With OFR2, we obtain for Lu3C2 in P-3m1 (on the lattice of Sc3C2) a density of states within about 0.2 eV of the Fermi level of 0.832 states/eV per atom. Calculations on MnC2N2S2 in C2/m, no. 12 (parallel spins) with HSE06+D3(BJ) yield a magnetic moment of 0.71 μB/atom. Calculations on OsO2F4 in P61, no. 169 (biaxial ε∥ = +1.5%, (0001) plane) with r2SCAN+D3(BJ) yield a lattice constant a of 4.974 Å, a lattice constant c of 27.02 Å, a density of 5.133 g/cm³, a mean distance to the nearest neighbour of 1.793 Å, a shortest distance from Os to its first shell of neighbours of 1.680 Å and a longest distance from Os to its first shell of neighbours of 1.910 Å. With r2SCAN, we obtain for ordered Ba0.5Sr0.5PtO3 in P3m1, no. 156 an electron effective mass of 2.50 m_e. With r2SCAN, we obtain for Al3B3N4As2 in P3m1 a theoretical band gap of 0.00 eV. With vdW-DF2, we obtain for LiBiS in P21/m (remark: without LO-TO splitting) a highest zone-center phonon of 312 cm-1. Calculations on Ru4Ir5 in I4/mmm, no. 139 with r2SCAN+rVV10 yield a volume of 13.8 Å³/atom. With BLYP, we obtain for LaPdAl5 in P4/mmm, no. 123 a bulk modulus of 59 GPa. Calculations on MgPd5Al4 in P4/mmm, no. 123 (biaxial ε∥ = -2%, (100) plane) with r2SCAN yield a volume of 14.4 Å³/atom. With HSE06, we obtain for MnFe3PtNi3 in Cm, no. 8 ([010]–[001] shear strain: +1.2%) (remark: not the ground state) a theoretical band gap of 0.00 eV. With SevenNet-l3i5 (machine-learned potential), we obtain for Ba2AgCuTe2F2 in P-4m2, no. 115 a volume of 24.7 Å³/atom. With OFR2, we obtain for AlB2-type CrB2 in P6/mmm a magnetic moment of 0.57 μB/atom. With MACE-MPA-0 (machine-learned potential), we obtain for Pt3Au in Pm-3m, no. 221 a lowest optical phonon at the zone centre (negative if imaginary) of 97.23 cm⁻¹. Calculations on Hf3Te2Se in C2/m, no. 12 with r2SCAN+D3(BJ) yield a density of 10.30 g/cm³, a mean distance to the nearest neighbour of 2.788 Å, a lattice constant a of 15.43 Å, a lattice constant b of 5.139 Å, a β of the conventional cell of 90.26 ° and a mean distance from the Hf site to its 9 nearest neighbours of 2.984 Å. With LDA, we obtain for SrRuAl2 in Cmcm, no. 63 a density of states within about 0.2 eV of the Fermi level of 0.736 states/eV per atom. With WC, we obtain for Mn3Ge in Pm-3m (+4.5% shear strain between [001] and [110]) a magnetic moment of 1.24 μB/atom. Measurements on unstrained Mn3Ge (D0_22, I4/mmm) find a saturation moment per atom of 0.23 μB (298 K, composition Mn3.4Ge). With PET-OMat-S (machine-learned potential), we obtain for CuInSnTeSe3 in P1, no. 1 (uniaxial [010] strain of +1.2%) a volume of 29.2 Å³/atom. With PBEsol, we obtain for K2NiF4-type Ca2GeO4 (biaxial ε∥ = -0.75%, (100) plane) a hole mass (harmonic mean over directions) of 1.210 m_e, a median energy of the optical transitions of 8.996 eV, an energy relative to the unstrained cell of 1.552 meV/atom and a mean in-plane stress, positive in tension of -2.522 GPa. With HSE06, we obtain for RbLi2SbCl6 in R-3, no. 148 an electron effective mass of 1.00 m_e. With PBEsol, we obtain for Co2Al in P63/mmc, no. 194 a theoretical band gap of 0.00 eV. With HSE06, we obtain for SrInGaO4 in Imma (on the lattice of BaInGaO4) a mean distance to the nearest neighbour of 2.138 Å and a mean distance from the Sr site to its 4 nearest neighbours of 2.369 Å. With mTASK, we obtain for ordered Cd0.75Hg0.25S in Pmm2, no. 25 a theoretical band gap of 2.08 eV. Calculations on CrFe5Ga2 in I4/mmm, no. 139 with PBEsol yield a bulk modulus of 223 GPa. With PET-OMat-S (machine-learned potential), we obtain for NaYIn2Cl6 in R3, no. 146 a shear modulus (Hill average) of 5.48 GPa, a Young's modulus (Hill average) of 14.54 GPa, an elastic constant C11 of 25.92 GPa, an elastic constant C12 of 15.63 GPa, an elastic constant C13 of 9.26 GPa and an elastic constant C33 of 14.75 GPa.